{"compound": "AlHf", "space_group": "Cmcm, no. 63", "system": "native Al interstitial (Alᵢ)", "method": "r2SCAN meta-GGA", "remark": "not checked against measurements", "migration volume along a [Å³]": -1.7, "effective attempt frequency ν* from the Vineyard formula, a direction [THz]": 13, "magnitude of the unstable-mode frequency at the saddle point along the a direction [THz]": 1.5}
{"compound": "iridium monosilicide", "space_group": "Pnma, no. 62", "system": "V_IrV_Si", "method": "r2SCAN meta-GGA", "remark": "not checked against measurements; the perfect crystal would probably distort at 0 K; a lower path may exist; the crystal distorts easily, so it may depend on the cell", "saddle-point volume minus initial-state volume for a jump along b [Å³]": -4.2, "effective attempt frequency ν* from the Vineyard formula, b direction [THz]": 86, "unstable-mode frequency (magnitude) at the saddle point for diffusion along the b axis [THz]": 1.9}
{"compound": "ScSi", "space_group": "Cmcm", "system": "Sc-Si divacancy", "method": "r2SCAN meta-GGA", "remark": "not checked against measurements; a lower path may exist; uses lower magnetic states in which it wasn't relaxed", "migration volume along a [Å³]": -4.3, "effective attempt frequency ν* from the Vineyard formula, a direction [THz]": 390, "magnitude of the unstable-mode frequency at the saddle point along the a direction [THz]": 3.8}
{"compound": "Al3Ir", "space_group": "P63/mmc", "system": "Ir on Al's site paired with one Al vacancy", "method": "r2SCAN meta-GGA", "remark": "not checked against measurements; a lower path may exist; a lower form of the defect may exist; the crystal distorts easily, so it may depend on the cell", "migration volume ΔVm along [001] [Å³]": 6.0, "attempt frequency ν* along the c axis (Vineyard) [THz]": 5.9, "modulus of the saddle-point imaginary phonon frequency for c-axis migration [THz]": 2.5}
{"compound": "CaAl₄", "space_group": "I4/mmm, no. 139", "system": "V_AlV_Ca", "method": "r2SCAN meta-GGA", "remark": "not checked against measurements; a lower path may exist", "migration volume in the basal plane [Å³]": 32.3, "unstable-mode frequency (magnitude) at the saddle point for a jump in the ab plane [THz]": 2.0}
{"compound": "RhSi", "space_group": "Pnma", "system": "interstitial Si", "method": "r2SCAN meta-GGA", "remark": "not checked against measurements", "migration volume ΔVm along [001] [Å³]": 1.3, "attempt frequency ν* along the c axis (Vineyard) [THz]": 1.7, "modulus of the saddle-point imaginary phonon frequency for c-axis migration [THz]": 4.2}
{"compound": "OsAl", "space_group": "Pm-3m", "system": "Os-Al divacancy", "method": "r2SCAN meta-GGA", "remark": "not checked against measurements; its lowest form is 2 × Os vacancy plus Os on Al's site; a lower path may exist; uses lower magnetic states in which it wasn't relaxed", "ΔVm [Å³]": -7.0, "absolute value of the saddle-point imaginary phonon frequency [THz]": 2.6}
{"compound": "tantalum trialuminide", "space_group": "I4/mmm, no. 139", "system": "native Ta interstitial (Taᵢ), tetragonal D0_22-ordered, space group I4/mmm (No. 139)", "method": "r2SCAN meta-GGA", "remark": "not checked against measurements; its lowest form is Ta on Al's site plus Al interstitial", "migration volume in the basal plane [Å³]": 5.6, "harmonic TST attempt frequency (Vineyard) for basal-plane hops [THz]": 7.9, "unstable-mode frequency (magnitude) at the saddle point for a jump in the ab plane [THz]": 2.1}
{"compound": "NiAl₃", "space_group": "Pnma, no. 62", "system": "Ni–vacancy pair on the Al sublattice", "method": "r2SCAN meta-GGA", "remark": "not checked against measurements; its lowest form is Ni vacancy plus 2 × Ni on Al's site; a lower path may exist", "migration volume ΔVm along [001] [Å³]": 10.3, "attempt frequency ν* along the c axis (Vineyard) [THz]": 0.22, "modulus of the saddle-point imaginary phonon frequency for c-axis migration [THz]": 2.7}
{"compound": "dizirconium silicide", "space_group": "I4/mcm, no. 140", "system": "V_ZrV_Si", "method": "r2SCAN meta-GGA", "remark": "not checked against measurements; its lowest form is 2 × Si vacancy plus Si on Zr's site; a lower path may exist; uses lower magnetic states in which it wasn't relaxed", "migration volume in the basal plane [Å³]": -2.3, "harmonic TST attempt frequency (Vineyard) for basal-plane hops [THz]": 27, "unstable-mode frequency (magnitude) at the saddle point for a jump in the ab plane [THz]": 1.5}
{"compound": "Al₃Ru₂", "space_group": "I4/mmm, no. 139", "system": "native Al interstitial (Alᵢ)", "method": "r2SCAN meta-GGA", "remark": "not checked against measurements; uses lower magnetic states in which it wasn't relaxed", "migration volume in the basal plane [Å³]": 0.0, "harmonic TST attempt frequency (Vineyard) for basal-plane hops [THz]": 0.85, "unstable-mode frequency (magnitude) at the saddle point for a jump in the ab plane [THz]": 0.9}
{"compound": "nickel monoaluminide", "space_group": "Pm3̄m, no. 221", "system": "V_NiV_Al", "method": "r2SCAN meta-GGA", "remark": "not checked against measurements; its lowest form is 2 × Ni vacancy plus Ni on Al's site; a lower path may exist", "ΔVm [Å³]": 2.5, "Vineyard attempt frequency [THz]": 8.2, "absolute value of the saddle-point imaginary phonon frequency [THz]": 3.9}
{"compound": "Al₃Ni₅", "space_group": "Cmmm, no. 65", "system": "native Al interstitial (Alᵢ), a < b setting", "method": "r2SCAN meta-GGA", "remark": "not checked against measurements; its lowest form is Al on Ni's site plus Ni interstitial; a lower path may exist", "migration volume ΔVm along [001] [Å³]": 1.7, "attempt frequency ν* along the c axis (Vineyard) [THz]": 100, "modulus of the saddle-point imaginary phonon frequency for c-axis migration [THz]": 1.3}
{"compound": "vanadium trialuminide", "space_group": "I4/mmm, no. 139", "system": "native Al interstitial (Alᵢ), tetragonal D0_22-ordered, space group I4/mmm (No. 139)", "method": "r2SCAN meta-GGA", "remark": "not checked against measurements; uses lower magnetic states in which it wasn't relaxed", "migration volume in the basal plane [Å³]": 2.0, "harmonic TST attempt frequency (Vineyard) for basal-plane hops [THz]": 3.9, "unstable-mode frequency (magnitude) at the saddle point for a jump in the ab plane [THz]": 3.0}
{"compound": "Os2Al3", "space_group": "I4/mmm", "system": "Os on Al's site paired with one Al vacancy", "method": "r2SCAN meta-GGA", "remark": "not checked against measurements; its lowest form is Os vacancy plus 2 × Os on Al's site; a lower path may exist; uses lower magnetic states in which it wasn't relaxed", "migration volume ΔVm along [001] [Å³]": 6.1, "attempt frequency ν* along the c axis (Vineyard) [THz]": 84, "modulus of the saddle-point imaginary phonon frequency for c-axis migration [THz]": 4.9}
{"compound": "hafnium disilicide", "space_group": "Cmcm, no. 63", "system": "V_HfV_Si", "method": "r2SCAN meta-GGA", "remark": "not checked against measurements; a lower path may exist", "migration volume along a [Å³]": 1.9, "effective attempt frequency ν* from the Vineyard formula, a direction [THz]": 35, "magnitude of the unstable-mode frequency at the saddle point along the a direction [THz]": 2.4}